* VTi₄B₄C₃ (P3̄m1): r2SCAN compression modulus 263 GPa
* In4Te2Se3 (P-3m1): rev-vdW-DF2 net magnetic moment μ 0.00 μ_B/atom
* InLiTe₂ (P4̄m2): r²SCAN+rVV10 crystallographic density Dx 4.82 g/cc, E_hull (compound itself excluded from the hull) 7 meV atom⁻¹, cohesive energy (E_coh) 3.06 eV/atom; vs lab value: InLiTe2 (tetragonal, I-42d): density = 4.87 g/cm³
* (HXe)(BO) (R3m): the Bethe-Salpeter equation (on r²SCAN's bands) BSE binding energy of the lowest singlet exciton 1.086 eV, singlet–triplet exchange splitting of the lowest exciton 1689.7 meV, lowest bright exciton oscillator strength for optimally polarised light 30.0 per nm³, total oscillator strength of the lowest bright exciton 10.00 per nm³, energy of the first non-dark singlet exciton relative to the lowest singlet 0.000 meV, energy separation from S1 to the first bright excitonic state 0.000 meV
* Re₂C (P6₃/mmc): r²SCAN+rVV10 atomic volume 11.6 Å^3/atom
* beta-MgPd3 (Pm-3m): r²SCAN, from the Fermi surface mean plasma energy ħω_p 5.98 eV
* Pd₇PmAs₂ (Fm3̄m): r2SCAN (remark: 4f moments left out) net magnetic moment μ 0.00 μ_B/atom
* TaTiCaNaO₆ (P2₁): HSE06 calculated minimum direct band gap 4.34 eV, calculated energy gap including spin-orbit interaction 4.27 eV
* CdHgS₄ (P2₁/c): r²SCAN+rVV10 formation energy from the elements -0.27 eV/atom
* Zn₃GeP₂Se₂ (P4̄m2): r²SCAN+rVV10 shear modulus of elasticity 40 GPa, E 101 GPa
* Sn₄S₅ (I4/m): r²SCAN+rVV10 shear modulus of elasticity 22 GPa, E 59 GPa
* calcite-type GaBO₃ (R3̄c), temperature: 300: Boltzmann equation in r²SCAN lattice thermal conductivity (κxx + κyy + κzz)/3 at 300 K (r2SCAN, BTE) 17.09 W m-1 K-1, κ_lat along the lowest-conductivity axis (T = 300 K, BTE, r²SCAN) 16.91 W m-1 K-1, lattice thermal conductivity anisotropy ratio κ_max/κ_min at 300 K (BTE, r2SCAN) 1.03, ⟨Γ/ω⟩ (phonon BTE, r2SCAN, 300 K) 1.09 %, off-diagonal fraction κOD/κL at 300 K (BTE, r2SCAN) 2.10 %